First-principles data

| Crystal | System | Functional | Nearest-neighbour distance d$_{NN}$ of F (neighbour: Ga), charge -2 [Å] | Distance of the F atom from the lattice site, charge -2 [Å] |
|---|---|---|---|---|
| 3C-GaP | substitutional F impurity at the P site | DD-RSH-CAM | 1.82 | 1.31 |